- cubic potassium telluride (Fm-3m): r²SCAN+rVV10, under hydrostatic pressure bulk modulus B under hydrostatic conditions 15 GPa